{"compound": "amorphous In-Ga-Zn oxide (In:Ga:Zn = 2:1:1)", "system": "O atom (bonded to 4 In; 3.29 Å from the defect) at an O vacancy holding one H (charge -1; as H on metal; the missing O was bonded to 3 In and 1 Ga; nearest metals In at 1.8 Å, In at 2.4 Å, Ga at 2.6 Å, In at 3.5 Å and In at 3.6 Å)", "method": "r²SCAN", "remark": "not checked against measurements; a learned potential made the glass; it may ionize in a larger cell; metals trap two of the electrons, and in HSE06 such forms are almost never as stable as charge +1; includes a lasting rearrangement of the glass; without the cell's charged background, about 0.2 eV higher per unit of positive charge; with the core hole its sign may differ", "initial-state O 1s core-level shift (CLS) from the mean O binding energy in the defect-free film [eV]": -0.23, "initial-state ΔBE(O 1s) vs. the same atom without the defect [eV]": -0.21}
{"compound": "InGaZnO4 in the amorphous phase", "system": "O atom (bonded to 3 Ga; 2.53 Å from the defect) at an O vacancy holding one H (charge +1; as H on metal; the missing O was bonded to 1 In, 1 Ga and 1 Zn; nearest metals Zn at 1.9 Å, Ga at 2.0 Å, In at 2.2 Å, Ga at 2.6 Å and Ga at 2.9 Å)", "method": "r²SCAN", "remark": "not checked against measurements; a learned potential made the glass; without the cell's charged background, about 0.2 eV higher per unit of positive charge; with the core hole its sign may differ", "initial-state O 1s core-level shift (CLS) from the mean O binding energy in the defect-free film [eV]": 0.25, "initial-state ΔBE(O 1s) vs. the same atom without the defect [eV]": 0.20}
{"compound": "amorphous InGaZnO_x (In/Ga/Zn molar ratio 2/1/2)", "system": "O atom (bonded to 3 In and 1 Ga; 2.69 Å from the defect) at an O vacancy (charge +2; the missing O was bonded to 2 In, 1 Ga and 1 Zn; nearest metals Ga at 2.1 Å, Zn at 2.4 Å, In at 2.4 Å, In at 2.6 Å and Ga at 3.2 Å)", "method": "r²SCAN", "remark": "not checked against measurements; a learned potential made the glass; without the cell's charged background, about 0.2 eV higher per unit of positive charge; with the core hole its sign may differ", "initial-state O 1s core-level shift (CLS) from the mean O binding energy in the defect-free film [eV]": 0.69, "initial-state ΔBE(O 1s) vs. the same atom without the defect [eV]": 0.59}
{"compound": "amorphous InGaZnO_x (In/Ga/Zn molar ratio 2/2/1)", "system": "O atom (neighbours Ga at 1.82 Å (which has 4 O), Ga at 2.06 Å (5 O), Zn at 2.06 Å (4 O), In at 2.25 Å (6 O)), defect-free, quenched sample 7", "method": "r²SCAN", "remark": "not checked against measurements; a learned potential made the glass", "initial-state O 1s core-level shift (CLS) from the mean O binding energy in the defect-free film [eV]": 0.29}
{"compound": "amorphous In-Zn-O with In:Zn = 5:1", "system": "O atom (neighbours In at 2.04 Å (which has 5 O), In at 2.05 Å (5 O), In at 2.09 Å (4 O); 2.63 Å from the defect) at interstitial H (charge -1; as H on metal; nearest metals In at 1.9 Å, In at 2.3 Å, Zn at 2.6 Å, Zn at 2.9 Å and In at 3.2 Å)", "method": "r²SCAN", "remark": "not checked against measurements; a learned potential made the glass; usually not the lowest form at this charge; without the cell's charged background, about 0.2 eV higher per unit of positive charge; with the core hole its sign may differ", "initial-state O 1s core-level shift (CLS) from the mean O binding energy in the defect-free film [eV]": -0.43, "initial-state ΔBE(O 1s) vs. the same atom without the defect [eV]": -0.32}
{"compound": "amorphous InGaZnO_x (In/Ga/Zn molar ratio 3/1/1)", "system": "O atom (neighbours In at 2.10 Å (which has 6 O), In at 2.12 Å (5 O), In at 2.14 Å (6 O)), defect-free, quenched sample 3", "method": "r²SCAN", "remark": "not checked against measurements; a learned potential made the glass", "initial-state O 1s core-level shift (CLS) from the mean O binding energy in the defect-free film [eV]": -0.23}
{"compound": "amorphous InGaZnO_x (In/Ga/Zn molar ratio 1/1/2)", "system": "O atom (bonded to 1 In, 1 Ga and 1 Zn; 2.28 Å from the defect) at interstitial H (charge -1; as a hydroxyl; nearest metals Zn at 2.5 Å, In at 2.6 Å, Zn at 2.6 Å, Zn at 2.9 Å and Zn at 3.0 Å)", "method": "r²SCAN", "remark": "not checked against measurements; a learned potential made the glass; it may ionize in a larger cell; metals trap two of the electrons, and in HSE06 such forms are almost never as stable as charge +1; includes a lasting rearrangement of the glass; without the cell's charged background, about 0.2 eV higher per unit of positive charge; with the core hole its sign may differ", "initial-state O 1s core-level shift (CLS) from the mean O binding energy in the defect-free film [eV]": -0.39, "initial-state ΔBE(O 1s) vs. the same atom without the defect [eV]": -0.17}
{"compound": "amorphous In-Zn-O with In:Zn = 1:1", "system": "O atom (bonded to 2 In and 1 Zn; 3.30 Å from the defect) at interstitial H (charge -1; as H on metal; nearest metals Zn at 1.7 Å, In at 1.9 Å, Zn at 2.5 Å, Zn at 3.2 Å and In at 3.3 Å)", "method": "r²SCAN", "remark": "not checked against measurements; a learned potential made the glass; usually not the lowest form at this charge; without the cell's charged background, about 0.2 eV higher per unit of positive charge; with the core hole its sign may differ", "initial-state O 1s core-level shift (CLS) from the mean O binding energy in the defect-free film [eV]": -0.50, "initial-state ΔBE(O 1s) vs. the same atom without the defect [eV]": 0.20}
{"compound": "amorphous InGaZnO_x (In/Ga/Zn molar ratio 1/1/4)", "system": "O atom (bonded to 4 Zn; to 1 Ga and 3 Zn without the defect; 2.60 Å from the defect) at an O vacancy (charge +2; the missing O was bonded to 1 Ga and 3 Zn; nearest metals Zn at 2.2 Å, Zn at 2.4 Å, Ga at 2.4 Å, Zn at 2.6 Å and Ga at 3.1 Å)", "method": "r²SCAN", "remark": "not checked against measurements; a learned potential made the glass; without the cell's charged background, about 0.2 eV higher per unit of positive charge; with the core hole its sign may differ", "initial-state O 1s core-level shift (CLS) from the mean O binding energy in the defect-free film [eV]": -0.13, "initial-state ΔBE(O 1s) vs. the same atom without the defect [eV]": 0.10}
{"compound": "amorphous InGaZnO_x (In/Ga/Zn molar ratio 5/1/6)", "system": "O atom (bonded to 2 In, 1 Ga and 1 Zn; to 1 In, 1 Ga and 1 Zn without the defect; 2.49 Å from the defect) at interstitial H (charge -1; as H on metal; nearest metals Ga at 1.6 Å, Ga at 2.4 Å, Zn at 2.4 Å, Zn at 2.9 Å and In at 3.2 Å)", "method": "r²SCAN", "remark": "not checked against measurements; a learned potential made the glass; usually not the lowest form at this charge; without the cell's charged background, about 0.2 eV higher per unit of positive charge; with the core hole its sign may differ", "initial-state O 1s core-level shift (CLS) from the mean O binding energy in the defect-free film [eV]": -0.10, "initial-state ΔBE(O 1s) vs. the same atom without the defect [eV]": -0.31}
{"compound": "amorphous InGaZnO_x (In/Ga/Zn molar ratio 1/3/6)", "system": "O atom (bonded to 1 In, 1 Ga and 2 Zn; 3.66 Å from the defect) at an O vacancy (charge +2; the missing O was bonded to 4 Zn; nearest metals Zn at 2.2 Å, Zn at 2.3 Å, Zn at 2.5 Å, Zn at 2.6 Å and Zn at 2.7 Å)", "method": "r²SCAN", "remark": "not checked against measurements; a learned potential made the glass; without the cell's charged background, about 0.2 eV higher per unit of positive charge; with the core hole its sign may differ", "initial-state O 1s core-level shift (CLS) from the mean O binding energy in the defect-free film [eV]": 0.09, "initial-state ΔBE(O 1s) vs. the same atom without the defect [eV]": 0.15}
{"compound": "amorphous In-Ga-O with In:Ga = 1:5", "system": "O atom (bonded to 3 Ga; 3.98 Å from the defect) at interstitial H (charge -1; as H on metal; nearest metals Ga at 1.7 Å, Ga at 1.8 Å, Ga at 2.3 Å, Ga at 2.8 Å and In at 3.3 Å)", "method": "r²SCAN", "remark": "not checked against measurements; a learned potential made the glass; usually not the lowest form at this charge; without the cell's charged background, about 0.2 eV higher per unit of positive charge; with the core hole its sign may differ", "initial-state O 1s core-level shift (CLS) from the mean O binding energy in the defect-free film [eV]": -0.50, "initial-state ΔBE(O 1s) vs. the same atom without the defect [eV]": -0.10}